First-principles data

PBEsol + non-self-consistent spin-orbit coupling on rescaled r2SCAN geometries predicts that an unsupported 0.43-nm-thick nanosheet with (111) faces, made of RuAl (Pm-3m) (5 atomic layers, symmetric Al termination) (remark: functionals differ widely on its moments) has a density of states at the Fermi level of 0.810 states/(eV atom).